| crystal | symmetry | theory | result |
|---|---|---|---|
| monoclinic manganese pyrovanadate (Mn2V2O7) | No. 14 | r2SCAN+U | elastic constant (C11) 153 GPa; elastic constant (C12) 74.6 GPa; elastic constant (C13) 64.9 GPa; elastic constant (C22) 137 GPa; elastic constant (C23) 58.9 GPa; elastic constant (C33) 119 GPa |
| Na2LiBi | P63/mmc | r2SCAN+rVV10 | hole mass (in the ab plane) 0.58 m_e; hole mass (along c) 7.7 m_e |
| La2MgIr3As4 | P-4m2 | DFT (r2SCAN) | colour CIELAB (L*) 68; colour CIELAB (a*) 5; colour CIELAB (b*) -2; colour CIELAB (C*) 5 |
| Ra3CaF8 | I4/mmm | r2SCAN shifted to the HSE06 gap | onset of direct absorption at 1 per μm 8.02 eV; calculated onset above band gap 0.30 eV; onset of direct absorption at 10 per μm 8.88 eV; direct absorption at 589 nm 0.00 per μm; efficiency of an ideal solar cell 0.5 μm thick by direct absorption 0.0 % |
| tetragonal SrHfPd2 | No. 123 | DFT (r2SCAN) | states at Fermi level with spin-orbit coupling 0.54 per eV per atom |
| orthorhombic Sr2PdPtSn4 | No. 38 | DFT (r2SCAN) | resistivity times mean free path along worst axis 23.8 ×10⁻¹⁶ Ω m² |
| cubic Ba2TbSbO6 | No. 225 | DFT (r2SCAN) | nearest neighbours (Sb–O) 1.99 Å; nearest neighbours (Tb–O) 2.24 Å; nearest neighbours (Ba–O) 2.99 Å |
| BaMgAg | Pnma | DFT (r2SCAN) | states at the Fermi level per eV per atom of its element (Ba 5d) 1.17; states at the Fermi level per eV per atom of its element (Ag 4d) 0.033 |
| trigonal K6OSe2 | No. 164 | r2SCAN+rVV10 shifted to the HSE06 gap | refractive index at long wavelengths 1.86; electronic permittivity 3.46; refractive index at 589 nm 1.94; birefringence at long wavelengths 0.019; birefringence at 589 nm 0.027; Abbe number 12 |
| Hf2Pd3Zn2 | C2/m | DFT (r2SCAN) | width of hyperbolic range 0.00 eV; mean interband ε2 from 800 to 2500 nm 42 |
| monoclinic Zr2AgGa2 | No. 12 | DFT (r2SCAN) | mean interband ε2 from 800 to 2500 nm 37 |
| monoclinic La4CTe2S | No. 10 | r2SCAN+rVV10 | states at the Fermi level per eV per atom of its element (La 5d) 0.57; states at the Fermi level per eV per atom of its element (La 4f) 0.070; states at the Fermi level per eV per atom of its element (C 2p) 0.094; states at the Fermi level per eV per atom of its element (Te 5s) 0.002; states at the Fermi level per eV per atom of its element (Te 5p) 0.075; states at the Fermi level per eV per atom of its element (S 3p) 0.028 |